First-principles data

GGA-PBEsol gives SrCaSn₂O₆ (P4/mmm, tetragonal) (remark: doubtful) a hole conductivity effective mass (directional harmonic mean) of 1.001 m0.
vdW-DF predicts that h-BN (P63/mmc) (-3% biaxial strain in the (0001) plane) (remark: doubtful) has a hole conductivity effective mass (directional harmonic mean) of 1.127 m0.
AM05 predicts that KLaTi2O6 (P4/mmm) (-0.8% biaxial strain in the (001) plane) (remark: doubtful) has a hole conductivity effective mass (directional harmonic mean) of 1.181 m0.
GGA-PBE predicts that an ultrathin sheet of InGaS₂ (+2% biaxial strain in its plane) (remark: doubtful) has a hole conductivity effective mass (directional harmonic mean) of 2.862 m0.